Crystal  Symmetry  Case  Method  Remark  Result
Nb13Au3  Amm2, no. 38  neutral Au on the Nb site (site 2 of 7), 32-atom supercell  hybrid DFT (HSE06)  -  DOS near E_F (about ±0.4 eV) 0.658 states/eV per atom
Mg2Ta2Ir3  R-3m, no. 166  substitutional Ag on the Ir site (11-fold site), 1-in-12 replacement  DFT (r2SCAN)  -  length of lattice vector a 4.435 Å; length of lattice vector c 21.95 Å; mean distance between the dopant and its 11 nearest neighbours 2.868 Å; volume change per atom 1.190 %
Ca3PdIn3Ge2  P31m  neutral In vacancy, 27-atom cell  SOGGA  -  DOS near E_F (about ±0.4 eV) 0.431 states/eV per atom
Au6AgSn5  Pm, no. 6  -  hybrid DFT (HSE06)  doubtful: the cells may differ in a second way, such as a distortion that only some of them made, so their differences needn't come from the stated change  DOS near E_F (about ±0.4 eV) 0.289 states/eV per atom
Ag4Al  I4/m  -  EAM (force field)  -  G_Hill 30.07 GPa; E_Hill 81.82 GPa; elastic stiffness constant C11 130.9 GPa; elastic stiffness constant C12 77.56 GPa; elastic stiffness constant C13 86.12 GPa; elastic stiffness constant C33 119.3 GPa
Sn2PbP2Se6  P-3, no. 147  -  DFT (r2SCAN)  -  conduction-band effective mass 0.33 m₀
SnPtTeS3  P1  -  DFT (LDA)  -  theoretical E_g 0.36 eV
MgSeO4 (magnesium selenate)  Pnma, no. 62  substitutional H on the O site (site 3 of 3), 1-in-32 replacement  DD-RSH-CAM  -  net magnetic moment of the simulation cell (spin only) 1 μ_B; largest local magnetic moment (spin contribution) 0.363 μ_B